DFT results

the gas-phase dissociative electron attachment e⁻ + MoO2Cl(NEt2) → MoO2Cl + NEt2⁻ was studied in r²SCAN-D4//ωB97X-D3(BJ) (remark: not checked against measurements), where its thermodynamic threshold energy at 0 K equals 3.03 eV.
Within r2SCAN, a Ga atom (neighbours O at 1.82, 1.82, 1.86 and 1.90 Å; nearest metal Zn at 2.93 Å; 6.77 Å from the defect) at an O vacancy holding one H (charge 0; as H on metal; the missing O was bonded to 2 In, 1 Ga and 1 Zn; nearest metals In at 1.9 Å, Zn at 2.0 Å, Ga at 2.6 Å, In at 2.6 Å and Zn at 3.0 Å) in a-In–Ga–Zn–O with cation ratio In:Ga:Zn = 1:3:6 (remark: not checked against measurements; a learned potential made the glass; this method's Ga and In couplings were 30 to 70% too small in two measured radicals; the isotropic part lacks core polarization; this form is never the stable one in HSE06) is found to have an isotropic average Tr(A)/3 of the ⁶⁹Ga hyperfine tensor of 41.4 MHz, a principal value of A(⁶⁹Ga) with the smallest magnitude of 40.2 MHz, an intermediate-magnitude principal component of the gallium-69 hyperfine interaction of 40.2 MHz and a largest-magnitude principal component of the gallium-69 hyperfine interaction of 43.7 MHz.
the gas-phase reaction CH3CHNCH3 → CH3CHN + CH3 was studied in a collision-limit estimate on CCSD(T)//PBE0-D3(BJ) with Lindemann falloff (remark: not checked against measurements), where its upper bound on the rate constant as log10(k/s⁻¹), 300 °C, 100 Pa N2 equals -9.2.
Within HISS, a Si dangling bond (backed by three Si) with As in place of the Si near the interface of SiO2 on Si0.75Ge0.25(001) strained to Si (0.8 Å deep in Si0.75Ge0.25, measured from interface 2) (remark: one site in one model; not checked against measurements) is found to have a passivation reaction energy (negative if exothermic) exchanging atoms with grey As and Si (Fermi level at mid-gap of Si0.75Ge0.25) of -1.43 eV.